DFT results

PBEsol gives a 2-atom Al cluster on TiN(111), with a full layer of NH in the places of the next N (unreacted with the surface) (remark: the same calculation in r2SCAN+rVV10 missed its lab check; an idealized termination) an energy of the heaped or upright form less the flat-lying form of 1.68 eV.